Simulation summary

Al2CTe in I-42d; DD-r2SCANH with spin-orbit coupling; minimum direct energy gap less the fundamental gap with the dielectric-dependent hybrid DD-r²SCANH: 0.00 eV
In3Ru in P4_2/mnm; DD-r2SCANH with spin-orbit coupling; minimum direct energy gap less the fundamental gap with the dielectric-dependent hybrid DD-r²SCANH: 0.43 eV
GaGeO3 in P-31m; DD-r2SCANH with spin-orbit coupling; minimum direct energy gap less the fundamental gap with the dielectric-dependent hybrid DD-r²SCANH: 0.08 eV
In3AsS6 in P-1; DD-r2SCANH with spin-orbit coupling; minimum direct energy gap less the fundamental gap with the dielectric-dependent hybrid DD-r²SCANH: 0.38 eV
ordered CuIn0.5Al0.5Te2 in I-42m; DD-r2SCANH with spin-orbit coupling; minimum direct energy gap less the fundamental gap with the dielectric-dependent hybrid DD-r²SCANH: 0.02 eV
Ga4GeSb2Te in I-42m; DD-r2SCANH with spin-orbit coupling; minimum direct energy gap less the fundamental gap with the dielectric-dependent hybrid DD-r²SCANH: 0.00 eV
MgCu2SiTe4 in I-42m; DD-r2SCANH with spin-orbit coupling; minimum direct energy gap less the fundamental gap with the dielectric-dependent hybrid DD-r²SCANH: 0.10 eV
TiCaSiO5 in C2/c; DD-r2SCANH; minimum direct energy gap less the fundamental gap with the dielectric-dependent hybrid DD-r²SCANH: 0.08 eV